First-principles data

- rhombohedral Li₄CuBr₅ (space group R3m): AM05 electron effective mass 0.36 electron masses
- rhombohedral GdKS₂ (space group R3̄m): MS1 (remark: doubtful: it includes the strain energy of another functional's geometry) formation energy -1.99 eV per atom
- trigonal PbCdSnS₃ (space group P3m1): PET-OMAD-S (machine-learned potential) (remark: without LO-TO splitting) highest zone-center phonon 258 cm⁻¹
- cubic MnCu₂Ga (space group Fm3̄m), started as Fm-3m: WC magnetic moment 0.90 μB per atom